First-principles data

Crystal	Space group	Case	Method	WF [eV]
V₆Mo	C2/m	(100) surface plane, 13.3 Å film	DFT-LDA	4.32
CrIr2Pd	R-3m	(11-20) surface, 13.4 Å film	GGA-PBEsol	4.79